Simulation summary

r²SCAN+rVV10 gives a film of TaGe2(10-10) [P6222] on BaTiO3(010) [Amm2] a shortest distance across of 1.87 Å and an interface dipole of 0.38 eV. r²SCAN+rVV10 with HSE06 band edges predicts that a film of Ba2ZnBi2(110) [Ibam] on GeO2(110) [P42/mnm] has a valence offset (film less substrate) of 3.64 eV and a conduction offset (film less substrate) of -0.08 eV. r²SCAN with HSE06 band edges predicts that Nb3Te on SiGe(110) (remark: this method failed its lab check) has an electron barrier of 0.63 eV and a hole barrier of 0.41 eV. r²SCAN+rVV10 gives a film of AlGaN2(010) [Pmc21] on W(100) [Im-3m] (remark: this method missed its lab check) an electronic permittivity of the film along the normal of 4.75. r²SCAN+rVV10 gives a film of ZnGa2O4(100) [Fd-3m] on WN(10-12) [P-6m2] (remark: this method missed its lab check) a static permittivity of the film's bulk crystal along the normal of 10.5 and an electronic permittivity of the film's bulk crystal along the normal of 3.87. r²SCAN+rVV10 gives a Nb(110) coating on cubic perovskite-type KMgF3(110) a spacing of 2.27 Å. r2SCAN predicts that Sc on an AlN(10-10) substrate has an interface energy of 0.29 J/m². dielectric-dependent PBE0 predicts that the MgSrO2–1L WSe2 interface (remark: a learned potential made the glass; this method failed its lab check) has a theoretical insulator gap of 4.920 eV. r²SCAN+rVV10 gives P-6m2 WC(10-11) on Immm Rb2PtS2(011) (remark: this method failed a lab check: work of separation) a work of separation of 0.78 J/m². r²SCAN+rVV10 gives a Hf(0001) coating on rock salt-type NaF(110) a spacing of 2.25 Å. r²SCAN+rVV10 with HSE06 band edges predicts that a film of MgNb2O6(100) [Pbcn] on MgTiO3(01-12) [R-3] has a valence offset (film less substrate) of -0.06 eV and a conduction offset (film less substrate) of -0.14 eV. a dielectric-dependent hybrid + spin-orbit coupling gives a K0.5Na0.5Nb0.5Sb0.5O3/PbTi0.5Hf0.5O3 heterostructure grown on K0.5Na0.5Nb0.5Sb0.5O3(001) (remark: this method failed a lab check: barrier for electrons) an electron barrier from the first layer into the second of -0.331 eV. r²SCAN with hybrid band edges predicts that the Ta0.7Ho0.3O2.2–Ge interface (remark: a learned potential made the glass; this method failed its lab check; 4f levels left out) has an electron barrier of 1.82 eV and a hole barrier of 3.329 eV. r²SCAN+rVV10 gives a film of Cr2AlC(0001) [P63/mmc] on CaNb2O6(100) [Pbcn] (remark: this method failed a lab check: work of separation) a work of separation of 0.41 J/m². r²SCAN+rVV10 gives a film of Sb2Te3(0001) [R-3m] on BiOCl(001) [P4/nmm] a work of separation of 0.25 J/m², a shortest distance across of 3.62 Å and an interface dipole of -0.05 eV. r²SCAN+rVV10 gives a film of InGaZnO4(11-20) [R3m] on AuI(001) [P42/ncm] a work of separation of 0.31 J/m², a shortest distance across of 3.00 Å and an interface dipole of 0.28 eV.